- CoSi thermal ALD (Co(TMEDA)Cl2 → SiH4) on Co/Si-terminated CoSi(100), doses: 10 Pa for 2 s then 100 Pa for 10 s, with 5 s purges, tmeda: tetramethylethylenediamine: a mean-field microkinetic model on rev-vdW-DF2 (worse than guessing on published processes) (remark: this model missed its lab check; growth from the precursor alone may be false; the precursor already loosens a ligand as it lands; the model has no sink for the precursor's carbon, so any that stays limits growth; some by-products' volatility is assumed; unlimited, CVD-like growth from an endless supply of gas, off the film's composition, with solid C favoured; the amount may depend on the film's assumed reach) net growth per cycle (GPC) of Co at 400 °C 39 atoms/nm², net growth per cycle (GPC) of Si at 400 °C 78 atoms/nm²